First-principles data

Q: What does r2SCAN give for La5Zn4Ga (#123)?
A: The bulk modulus B is 50 GPa.

Task: estimate the r2SCAN result for Dy2O2(SO4) (#15).
Answer: average net Bader charge per Dy atom 2.23 e, average net Bader charge per S atom 4.10 e and average net Bader charge per O atom -1.43 e

Task: estimate the r2SCAN result for Sc3RuZn8 (#160).
Answer: Sc 3d orbital occupancy per atom 2.2, Sc 3d-band center vs. EF (occupied states) -1.60 eV, Ru 4d orbital occupancy per atom 7.8, Ru 4d-band center vs. EF (occupied states) -1.64 eV, Zn 3d orbital occupancy per atom 9.9 and Zn 3d-band center vs. EF (occupied states) -7.54 eV

Q: What does r2SCAN give for MnPd2Au3 (#70)?
A: The Mn 3d partial density of states at the Fermi level per eV per Mn atom is 0.18, the Pd 4d partial density of states at the Fermi level per eV per Pd atom is 0.23 and the Au 5d partial density of states at the Fermi level per eV per Au atom is 0.098.

Q: What does r2SCAN give for V5FeSi2 (#115)?
A: The magnetic moment is 0.0 Bohr magnetons per atom.

Q: What does r2SCAN give for TiRh4Zn2Sn (#123)?
A: The worst-axis ρ0λ is 22.1 ×10⁻¹⁶ Ω m².

Task: estimate the r2SCAN result for TaNb2W2 (#63).
Answer: single-crystal elastic constant C11 336 GPa, single-crystal elastic constant C12 184 GPa, single-crystal elastic constant C13 172 GPa, single-crystal elastic constant C22 307 GPa, single-crystal elastic constant C23 209 GPa and single-crystal elastic constant C33 298 GPa

Q: What does r2SCAN give for marcasite-type OsTe2?
A: The shear elastic modulus is 85.4 GPa, the Young's modulus (Y) is 210 GPa, the Poisson's ratio is 0.23, the mass density is 10.6 g/cm3, the bulk modulus B is 129 GPa and the universal anisotropic index is 0.41.